[OFR2] CaLa2Pt2 (space group P4/mbm), neutral Pt interstitial, 30-atom cell: D(E) averaged from about 0.4 eV below to about 0.4 eV above E_F = 0.759 states/eV per atom
[r2SCAN meta-GGA] Y2AuZn (space group P4/mmm), substitutional cadmium impurity at the gold site, 1 of 8 replaced: D(E) averaged from about 0.4 eV below to about 0.4 eV above E_F = 0.640 states/eV per atom
[AM05] Mg2PtPd3 (space group Cmmm): D(E) averaged from about 0.4 eV below to about 0.4 eV above E_F = 0.516 states/eV per atom
[r2SCAN+SOC] Nb2C (space group Pnma): D(E) averaged from about 0.4 eV below to about 0.4 eV above E_F = 0.373 states/eV per atom
[r2SCAN+rVV10] ZrAgZnSn (space group Pmmm), substitutional germanium impurity at the tin site, 1 of 8 replaced: D(E) averaged from about 0.4 eV below to about 0.4 eV above E_F = 0.329 states/eV per atom
[r2SCAN+SOC] Pt7Sn (space group Fm-3m): D(E) averaged from about 0.4 eV below to about 0.4 eV above E_F = 0.911 states/eV per atom
[GGA-PBEsol] Sc2C (space group P-3m1), substitutional germanium impurity at the carbon site, Ge doping level: 25%: D(E) averaged from about 0.4 eV below to about 0.4 eV above E_F = 0.938 states/eV per atom
[GGA-PBEsol] LaRhAsO (space group P4/nmm), substitutional lead impurity at the arsenic site, 1 of 8 replaced: D(E) averaged from about 0.4 eV below to about 0.4 eV above E_F = 0.414 states/eV per atom
[HSE06 hybrid DFT] MgYSn2 (space group I-42m): D(E) averaged from about 0.4 eV below to about 0.4 eV above E_F = 0.211 states/eV per atom
[r2SCAN meta-GGA] IrRhGa8Al2 (space group I422): D(E) averaged from about 0.4 eV below to about 0.4 eV above E_F = 0.341 states/eV per atom, modulus of rigidity (Hill average) = 32.91 GPa, Hill-averaged Young's modulus = 89.53 GPa, excess enthalpy over a mechanical mixture of I4/mcm IrGa4Al and I4/mcm RhGa4Al = -0.852 meV per atom, Poisson's ratio (Hill) = 0.360, speed of sound (longitudinal, polycrystalline) = 4.450 km/s
[mBEEF] ordered Ta0.5Nb0.5WCo4 (space group P3m1), substitutional nickel impurity at the cobalt site (site 2 of 4), 1 of 24 replaced: D(E) averaged from about 0.4 eV below to about 0.4 eV above E_F = 1.358 states/eV per atom
[mBEEF] Hf5Te4 (space group I4/m), substitutional lanthanum impurity at the hafnium site (13-fold site), La doping level: 10%: D(E) averaged from about 0.4 eV below to about 0.4 eV above E_F = 0.657 states/eV per atom